r2SCAN+rVV10 with HSE06 band edges gives La vacancy in La2AuScTe5 (Cmc21) (site 4a at 0 0.12 0.38, in the growth that favours it most) an E<sub>form</sub> (E<sub>F</sub> at midgap) of 0.45 eV. r2SCAN+rVV10 with HSE06 band edges predicts that a substitutional Se impurity at the P site (Se<sub>P</sub>) in monoclinic Ba<sub>3</sub>P<sub>4</sub>Sn<sub>2</sub> (P2<sub>1</sub>/c, No. 14) (Wyckoff position 4e (0.07, 0.68, 0.2), at the chemical potential limit most favorable to the defect) (remark: further charges may be stable) has an E<sub>form</sub> (E<sub>F</sub> at midgap) of 0.46 eV. r2SCAN+rVV10 with HSE06 band edges gives the Mo interstitial (Mo<sub>i</sub>) in sphalerite TeZn (under the most favorable growth conditions for the defect) an E<sub>form</sub> (E<sub>F</sub> at midgap) of 4.03 eV. r2SCAN with HSE06 band edges predicts that Te vacancy in Li8N2Te (I41md) (in the growth that favours it most) has an E<sub>form</sub> (E<sub>F</sub> at midgap) of 0.57 eV. r2SCAN+rVV10 with HSE06 band edges predicts that a Ca-site vacancy (V<sub>Ca</sub>) in cubic AsCa<sub>3</sub>Cl<sub>3</sub> (Pm-3m, No. 221) (under the most favorable growth conditions for the defect) (remark: further charges may be stable) has an E<sub>form</sub> (E<sub>F</sub> at midgap) of 1.67 eV. r2SCAN+rVV10 with HSE06 band edges gives a Sn-on-Ca antisite defect (Sn<sub>Ca</sub>) in monoclinic CaCdSe<sub>4</sub>Sn<sub>2</sub> (P2/m, No. 10) (under the most favorable growth conditions for the defect) (remark: further charges may be stable) an E<sub>form</sub> (E<sub>F</sub> at midgap) of 0.47 eV. r2SCAN with HSE06 band edges predicts that a Sc-on-Cu antisite defect (Sc<sub>Cu</sub>) in trigonal CuS<sub>2</sub>Sc (P3m1, No. 156) (under the most favorable growth conditions for the defect) (remark: further charges may be stable) has an E<sub>form</sub> (E<sub>F</sub> at midgap) of 2.13 eV. r2SCAN with HSE06 band edges predicts that Sb on Sn's site in SrCaSn (Pnma) (in the growth that favours it most) has an E<sub>form</sub> (E<sub>F</sub> at midgap) of -0.10 eV. r2SCAN+rVV10 with HSE06 band edges gives a substitutional N impurity at the Se site (N<sub>Se</sub>) in orthorhombic GeLaSe<sub>4</sub>Tl (Pbca, No. 61) (8c site at fractional coordinates (0.09, 0.66, 0.7), growth optimized for forming this defect) an E<sub>form</sub> (E<sub>F</sub> at midgap) of 2.13 eV. r2SCAN+rVV10 with HSE06 band edges gives a substitutional Li impurity at the Cd site (Li<sub>Cd</sub>) in rhombohedral Cd<sub>4</sub>MgS<sub>5</sub> (R3m, No. 160) (3a site (0, 0, 0.8), most favorable growth conditions for the defect) an E<sub>form</sub> (E<sub>F</sub> at midgap) of 0.34 eV. r2SCAN+rVV10 with HSE06 band edges predicts that a P-site vacancy (V<sub>P</sub>) in trigonal AgP<sub>2</sub>S<sub>6</sub>Sc (P-31c, No. 163) (under the most favorable growth conditions for the defect) has an E<sub>form</sub> (E<sub>F</sub> at midgap) of 2.12 eV. r2SCAN with HSE06 band edges gives a substitutional Al impurity at the Si site (Al<sub>Si</sub>) in orthorhombic Ba<sub>4</sub>MgN<sub>6</sub>Si<sub>2</sub> (Fddd, No. 70) (under the most favorable growth conditions for the defect) (remark: further charges may be stable) an E<sub>form</sub> (E<sub>F</sub> at midgap) of 0.55 eV.